Crystal; Symmetry; Case; Theory; Remark; Result
amorphous In-Zn oxide (In:Zn = 1:3); -; "Zn atom (bonded to 4 O; 2.43 Å from the defect) at interstitial H (charge -1; as a hydroxyl; nearest metals Zn at 2.4 Å, Zn at 2.7 Å, Zn at 2.7 Å, In at 2.8 Å and In at 2.9 Å)"; r²SCAN; "not checked against measurements; a learned potential made the glass; it may ionize in a larger cell; metals trap two of the electrons, and in HSE06 such forms are almost never as stable as charge +1; includes a lasting rearrangement of the glass; without the cell's charged background, about 0.2 eV higher per unit of positive charge; with the core hole its sign may differ"; "initial-state Zn 1s binding-energy shift (relative to its element's mean in the defect-free film) 0.07 eV; initial-state Zn 1s binding-energy shift (relative to the same atom without the defect) 0.14 eV"
hydroxylated m-HfO2(-111) slab with 2.3 singly coordinated and 2.3 bridge-bonded OH groups per nm² of surface; -; "Ni atom (in C3NiO3; bonded to 3 C, and to O of the surface) of the adsorbed product of the step Ni(CO)4 → Ni(CO)3* + CO, adsorbed at an areal density of 0.76/nm²"; PBEsol ΔSCF on r2SCAN+rVV10 geometries; "not checked against measurements; the product may have lower forms; less sure for a transition metal in a compound"; core-level Ni 2p3/2 binding-energy shift (relative to Ni bonded to 4 C in gaseous Ni(CO)4) -2.02 eV
monoclinic zirconia; -; lanthanum incorporated on the zirconium sublattice next to tantalum incorporated on the zirconium sublattice, charge -1, spin 1/2, about C1 symmetry, nucleus: O with 1 Ta at 2.04 Å and 2 Zr at 2.10 to 2.15 Å, 2.04 Å from the atom with the most spin; DD-PBE0 on HSE06 geometries; -; "isotropic ¹⁷O hyperfine coupling a 3.63 MHz; axial ¹⁷O hyperfine coupling b (A∥ = a + 2b) -2.81 MHz; quadrupole coupling eQVzz/h of ¹⁷O -1.73 MHz; net spin on the atom (in its Voronoi cell) 0.031 electrons"
H interstitial close to the Ge(111)/GeO2 interface; -; 6.2 Å into the Ge from interface 1, bonded to 2 Ge at charge +1, bonded to 1 Ge at charge -1; HSE; "one site in one model; this method missed its lab check; includes rebonding"; mass-weighted displacement ΔQ between the charge states (+1/-1) 9.9 amu^½ Å
alpha-Al2O3; R-3c; Hf on Al's site next to Hf on Al's site, charge -1, spin 1/2, about Ci symmetry, nucleus: Al with 6 O at 1.74 to 2.05 Å, 3.34 Å from the atom with the most spin, mean of 2 alike; DD-PBE0 on HSE06 geometries; -; "quadrupole coupling eQVzz/h of ²⁷Al -10.2 MHz; net spin on the atom (in its Voronoi cell) 0.003 electrons"
amorphous multicomponent oxide with In, Ga and Zn cations in a mole ratio of 3:1:1; -; O atom (bonded to 3 In and 1 Ga at 1.89 to 2.35 Å), quenched sample no. 7, free of defects; LAK on r2SCAN geometries; "such values missed their lab check; a learned potential made the glass"; quadrupole coupling C_Q of ¹⁷O -1.90 MHz
orthorhombic Pmc2₁ MgZnO2 with Si at 2.6×10²¹ cm⁻³ on 12.5% of Mg sites; -; ordered alloy, neutral dopants in a periodic supercell, undoped r2SCAN lattice parameters, without SOC; LAK on r2SCAN geometries; not checked against measurements; dopant scattering potential for electrons (rms matrix element times cell volume, between states 0.96 Å⁻¹ apart and 1.88 eV from the band edge) 35 eV Å³
an O vacancy holding one H in amorphous Sn-Zn oxide (Sn:Zn = 2:1); -; Fermi level at the conduction band minimum, against ½O2 and ½H2; HISS; "a learned potential made the glass; not checked against measurements"; standard deviation over sites of the formation energy (charge +1) 0.46 eV
InGaZnO4 quenched into the amorphous state at 3 K ps⁻¹; -; "Ga atom (bonded to 4 O; 2.47 Å from the defect) at an O vacancy with one H 2.9 Å away (charge -1; as H on metal; the missing O was bonded to 3 In; the metals nearest to the vacant site are In at 1.9 Å, In at 1.9 Å, In at 2.0 Å, Zn at 2.9 Å and Ga at 3.5 Å)"; LAK on r2SCAN geometries; "such values missed their lab check; a learned potential made the glass; metals trap two of the electrons, and in HSE06 such forms are almost never as stable as charge +1; includes a lasting rearrangement of the glass"; quadrupole coupling C_Q of ⁷¹Ga 27.1 MHz
a free-standing (100) film of 8 cation layers cut from anatase (I41/amd) TiO2; -; 2×1 cell, with 3 × (O added as a peroxide) on each face per 72 Å² cell; r2SCAN+rVV10; not checked against measurements; "surface energy (mean of both faces, relative to the crystal and free O2 at 0 K) 1.40 J/m²; energy change from the bare film (per O added as a peroxide, taking up O2, negative if favorable) 0.649 eV; magnitude of the difference between its faces' vacuum levels 0.00 eV; change in ionisation energy from the bare film (from the bulk band edge, mean of both faces) 0.24 eV"
M-phase (P21/c) ZrO2 (-111) film with 6 layers of metal ions and vacuum on both sides; -; clean surfaces, 1 Ba substituting for Zr and 1 O vacancy per 44 Å² cell, dopants in the subsurface (second) cation layer; LDA on r2SCAN+rVV10 geometries; the same calculation in r2SCAN+rVV10 missed its lab check; segregation energy from the film's middle (negative if favorable) -0.327 eV per Ba
rhombohedral lanthanum aluminate; -; iron incorporated on the aluminum sublattice; r2SCAN with HSE06 band edges; "less sure for a partly filled d or f shell; r2SCAN misplaces the host's 4f levels; the host's gap may be too narrow; this method missed its lab check"; "transition level above valence band (0/-1) 3.89 eV; transition level below conduction band (0/-1) 1.42 eV"
zinc-blende indium antimonide; F-43m, No. 216; niobium incorporated on the indium sublattice; r2SCAN+rVV10; -; "Bader charge of the Nb atom (defect charge +1) 1.08 e; Bader charge of the Nb atom (defect charge 0) 1.00 e"
reaction Ir(cod)(Cp)* + O* → Ir(cyclo[CCH2CH2CHCHCH2CH2CH])(Cp)* + OH* on Ir(111) precovered with 7.4 O per nm²; -; 1.61 nm² cell, cod: 1,5-cyclooctadiene; optB88-vdW//rev-vdW-DF2; "the same calculation in rev-vdW-DF2 missed its lab check on clean surfaces' barriers; the barrier may be too high, as the path starts above the reactants' lowest state; the clean surface's cell may differ in width"; energy of the transition state less that on the clean surface, both relative to the gas 1.06 eV
short-circuited TiC(001)/PbZr0.5Ti0.5O3(001)/TiC(001) heterostructure with PbZr0.5Ti0.5O3 in the tetragonal P4mm phase; -; 17 cation planes thick, ending in (Zr,Ti)O2, ordered alloy, rock-salt TiC strained to fit the film, abrupt single-domain model; r2SCAN+rVV10; "this method missed its lab check; the electrode is strained by up to 7.7%; carriers spilled into the film in r2SCAN+rVV10, so barriers and fields reflect a pinned band edge, not the interface; includes any change in the interface's bonding"; "change in the electron barrier on polarization switching (pointing away from the electrode minus toward it) 1.27 eV; effective screening length 0.076 Å"
wet-chemical oxidation of silicon by an aqueous HCl/H2O2 mixture as modeled at the Si-Si bond of the SiH(SiH3)F-SiH3 cluster; -; nonconcerted oxidation, 3 additional explicit H₂O, 1 M preformed etchant complex; PBE0-D3(BJ)/SMD//B3LYP-D4; "this method missed its lab check; in ωB97M-V/SMD it lies below a neighboring minimum, so is no barrier from that side"; Gibbs energy of the first transition state relative to the separated reactants (Si-O forms and H transfer, 25 °C) 57.5 kJ/mol
InAl3P4; P-43m; C on Al's site, an ordered alloy; r2SCAN with HSE06 band edges; "such peaks were too low in GaN; this method missed its lab check on levels"; emission peak if radiative (hole capture at charge 0) 0.73 eV
diffusion of the Si self-interstitial along the Σ9 (221)[1-10] symmetric tilt grain boundary in fluorite CoSi2; -; -; GGA-PBEsol; "not checked against measurements; the defect's lowest form includes an antisite, and might come apart"; segregation energy from the same defect in bulk CoSi2 (negative if bound) -0.41 eV
RuCp2 adsorbed on bare RuAl(110); -; coverage 1.00 per nm², intact; vdW-DF2; "partly dissociated, with a bond stretched by over 18%; at best metastable, as a reacted form is lower in r2SCAN+rVV10"; shortest bond from adsorbate Ru to surface Ru 2.52 Å
Ag transport along the coincidence interface of Cu(111) with TaN(0001) of WC type, Ta-terminated; -; lattices matched 4:3 by surface cells, in-plane rotation 30°, TaN lattice strained to fit by -0.6% and -0.6%; r²SCAN; "this method missed its lab check; an idealized interface"; "energy of the substitutional Ag above the most stable state of Ag there 0.00 eV; energy of the pair of substitutional Ag and a vacancy on Cu sites above the most stable state of Ag there 0.41 eV"
ordered Mg0.125Zn0.875Se; F-43m, No. 216; gold incorporated on the zinc sublattice, chemically ordered alloy, 4b site, 4 Se neighbors, mean bond length 2.47 Å; DD-RSH-CAM; "a charge may not be stable; this method missed its lab check on levels"; emission width at 300 K (electron capture at charge 0) 0.27 eV
lithium interstitial in amorphous Ru46W28N26; -; relaxation started from the biggest holes in the network, averaged over sites; r²SCAN; "not checked against measurements; a learned potential made the glass; the glass settled further at some sites"; solution energy (against bulk Li) -0.90 eV
CHOH adsorbed on Mo(110) precovered with 7.1 CO per nm²; -; 1.12 nm² cell; RPBE//rev-vdW-DF2; "the same calculation in rev-vdW-DF2 missed its lab check on clean surfaces; an adsorbed state may be short-lived"; change in adsorption energy from the clean surface (positive if weaker) 0.41 eV
titanium disilicide; Cmcm, No. 63; vanadium incorporated on the silicon sublattice, most favorable crystallographically distinct site, rich conditions limited only by the pure elements or spontaneous vacancies, no other intermetallics or compounds included; RPBE on r2SCAN geometries; not checked against measurements; "solution energy (Ti-rich, V from bulk V) -0.14 eV; solution energy (Si-rich, V from bulk V) 0.54 eV"